PdAg3 (I4/mmm) | r²SCAN | ρ: 10.74 g/cm3 | E_hull (compound itself excluded from the hull): -1 meV per atom | cohesion energy: 3.24 eV atom⁻¹ | total DOS at the Fermi energy: 0.27 per eV per atom
MnPt (P4/mmm) | r²SCAN | ρ: 13.79 g/cm3 | E_hull (compound itself excluded from the hull): -148 meV per atom | total DOS at the Fermi energy: 0.08 per eV per atom
IrSbS (Pca21) | r²SCAN | ρ: 10.25 g/cm3 | E_hull (compound itself excluded from the hull): -108 meV per atom | cohesion energy: 4.79 eV atom⁻¹; vs experimental value: IrSbS (pyrite type, P213): density = 10.45 g/cm³ (298 K, ordered, X-ray density)
Sc2Ti2O7 (Fd-3m) | r²SCAN+rVV10 | ρ: 4.23 g/cm3 | E_hull (compound itself excluded from the hull): 76 meV per atom | cohesion energy: 7.02 eV atom⁻¹
ThCo2B2 (I4/mmm) | r²SCAN | ρ: 9.80 g/cm3 | E_hull (compound itself excluded from the hull): -58 meV per atom | cohesion energy: 6.01 eV atom⁻¹ | total DOS at the Fermi energy: 0.33 per eV per atom
GdCuSb2 (P4/nmm) | r²SCAN | ρ: 8.32 g/cm3 | E_hull (compound itself excluded from the hull): -7 meV per atom | cohesion energy: 3.95 eV atom⁻¹ | total DOS at the Fermi energy: 0.31 per eV per atom
normal spinel CoGa2O4 | r²SCAN+U | ρ: 5.98 g/cm3 | E_hull (compound itself excluded from the hull): -50 meV per atom
InN (F-43m) | r²SCAN | ρ: 6.85 g/cm3 | E_hull (compound itself excluded from the hull): 13 meV per atom | cohesion energy: 3.68 eV atom⁻¹ | total DOS at the Fermi energy: 0.00 per eV per atom; vs experimental value: density = 6.97 g/cm³ (cubic, X-ray); InN (wurtzite, P63mc): cohesive energy = 3.98 eV per atom
Ba2Al (C2/m) | r²SCAN | ρ: 3.46 g/cm3 | cohesion energy: 2.70 eV atom⁻¹ | total DOS at the Fermi energy: 0.97 per eV per atom
LiNpRh2 (Fm-3m) | r²SCAN | ρ: 11.42 g/cm3 | E_hull (compound itself excluded from the hull): -58 meV per atom | cohesion energy: 4.73 eV atom⁻¹ | total DOS at the Fermi energy: 0.78 per eV per atom
CuZn2AlTe4 (I-4) | r²SCAN | ρ: 5.44 g/cm3 | E_hull (compound itself excluded from the hull): 1 meV per atom | cohesion energy: 2.93 eV atom⁻¹
Zn3WN4 (Pmn21) | r²SCAN | ρ: 7.41 g/cm3 | E_hull (compound itself excluded from the hull): -187 meV per atom | cohesion energy: 4.35 eV atom⁻¹